Computed values

Task: estimate the DFT-r2SCAN result for Rb3BiO3 (space group P2_13, #198).
Answer: maximum longitudinal piezoelectric modulus e 0.11 C/m², max. longitudinal piezo coefficient d 5.6 pC/N, largest piezoelectric shear constant d 9.6 pC/N, absolute value of the hydrostatic piezoelectric charge coefficient 0.0 pC/N, maximum longitudinal piezoelectric voltage coefficient g_33* 82.4 mV m/N and maximum piezoelectric coupling k² for the thickness mode 0.6 %

Q: What does r2SCAN+rVV10 and r2SCAN give for ordered AgGa0.5Al0.5Te2 (space group I-4, #82)?
A: The maximum longitudinal piezoelectric modulus e is 0.07 C/m², the max. longitudinal piezo coefficient d is 1.6 pC/N, the largest piezoelectric shear constant d is 4.6 pC/N, the absolute value of the hydrostatic piezoelectric charge coefficient is 0.0 pC/N, the maximum longitudinal piezoelectric voltage coefficient g_33* is 17.2 mV m/N and the maximum piezoelectric coupling k² for the thickness mode is 0.1 %.

Q: What does DFT-r2SCAN give for Cd2OS (space group Cmc2_1, #36)?
A: The maximum longitudinal piezoelectric modulus e is 1.40 C/m², the max. longitudinal piezo coefficient d is 47.5 pC/N, the largest piezoelectric shear constant d is 58.5 pC/N, the absolute value of the hydrostatic piezoelectric charge coefficient is 11.0 pC/N, the maximum longitudinal piezoelectric voltage coefficient g_33* is 252 mV m/N and the maximum piezoelectric coupling k² for the thickness mode is 17.3 %.

Task: estimate the r2SCAN+rVV10 and r2SCAN result for BaSe3 (space group P-42_1m, #113).
Answer: maximum longitudinal piezoelectric modulus e 0.22 C/m², max. longitudinal piezo coefficient d 3.8 pC/N, largest piezoelectric shear constant d 7.1 pC/N, absolute value of the hydrostatic piezoelectric charge coefficient 0.0 pC/N, maximum longitudinal piezoelectric voltage coefficient g_33* 31.6 mV m/N and maximum piezoelectric coupling k² for the thickness mode 0.6 %

Task: estimate the r2SCAN+rVV10 and PBEsol+U result for ZnMnGa4Se8 (space group C2, #5).
Answer: maximum longitudinal piezoelectric modulus e 0.10 C/m², max. longitudinal piezo coefficient d 1.4 pC/N, largest piezoelectric shear constant d 3.3 pC/N, absolute value of the hydrostatic piezoelectric charge coefficient 0.0 pC/N, maximum longitudinal piezoelectric voltage coefficient g_33* 15.0 mV m/N and maximum piezoelectric coupling k² for the thickness mode 0.1 %

Task: estimate the DFT-r2SCAN result for CdZnS2 (space group P-4m2).
Answer: maximum longitudinal piezoelectric modulus e 0.27 C/m², max. longitudinal piezo coefficient d 4.0 pC/N, largest piezoelectric shear constant d 7.7 pC/N, absolute value of the hydrostatic piezoelectric charge coefficient 0.0 pC/N, maximum longitudinal piezoelectric voltage coefficient g_33* 48.8 mV m/N and maximum piezoelectric coupling k² for the thickness mode 0.8 %

Task: estimate the DFT-r2SCAN result for IrTaO4 (space group I4_1md, #109).
Answer: maximum longitudinal piezoelectric modulus e 1.21 C/m², max. longitudinal piezo coefficient d 6.1 pC/N, largest piezoelectric shear constant d 7.7 pC/N, absolute value of the hydrostatic piezoelectric charge coefficient 1.6 pC/N, maximum longitudinal piezoelectric voltage coefficient g_33* 35.3 mV m/N and maximum piezoelectric coupling k² for the thickness mode 2.4 %

Task: estimate the r2SCAN+rVV10 and r2SCAN result for LiMnO4·3H2O (space group P6_3mc, #186).
Answer: maximum longitudinal piezoelectric modulus e 0.04 C/m², max. longitudinal piezo coefficient d 1.5 pC/N, largest piezoelectric shear constant d 4.6 pC/N, maximum longitudinal piezoelectric voltage coefficient g_33* 28.3 mV m/N, maximum piezoelectric coupling k² for the thickness mode 0.1 % and maximum squared thickness-shear coupling factor 0.5 %

Q: What does r2SCAN+rVV10 and r2SCAN give for PdP2S6 (space group C2, #5)?
A: The maximum longitudinal piezoelectric modulus e is 0.27 C/m², the max. longitudinal piezo coefficient d is 4.1 pC/N, the largest piezoelectric shear constant d is 8.1 pC/N, the absolute value of the hydrostatic piezoelectric charge coefficient is 0.0 pC/N, the maximum longitudinal piezoelectric voltage coefficient g_33* is 32.6 mV m/N and the maximum piezoelectric coupling k² for the thickness mode is 0.5 %.

Q: What does r2SCAN+rVV10 and r2SCAN give for Bi3AsTe6 (space group R3m, #160)?
A: The maximum longitudinal piezoelectric modulus e is 1.41 C/m², the absolute value of the hydrostatic piezoelectric charge coefficient is 4.4 pC/N, the maximum longitudinal piezoelectric voltage coefficient g_33* is 28.0 mV m/N and the maximum piezoelectric coupling k² for the thickness mode is 0.9 %.

Q: What does DFT-r2SCAN give for Ca4OCl6 (space group P6_3mc, #186)?
A: The maximum longitudinal piezoelectric modulus e is 0.14 C/m², the max. longitudinal piezo coefficient d is 2.5 pC/N, the largest piezoelectric shear constant d is 3.4 pC/N, the absolute value of the hydrostatic piezoelectric charge coefficient is 0.5 pC/N, the maximum longitudinal piezoelectric voltage coefficient g_33* is 32.3 mV m/N and the maximum piezoelectric coupling k² for the thickness mode is 0.3 %.

Q: What does r2SCAN and HSE06 give for Sr3O2(AsO4) (space group Cmc2_1, #36)?
A: The maximum longitudinal piezoelectric modulus e is 0.38 C/m², the max. longitudinal piezo coefficient d is 3.1 pC/N, the largest piezoelectric shear constant d is 3.7 pC/N, the absolute value of the hydrostatic piezoelectric charge coefficient is 4.8 pC/N, the maximum longitudinal piezoelectric voltage coefficient g_33* is 31.5 mV m/N and the maximum piezoelectric coupling k² for the thickness mode is 1.1 %.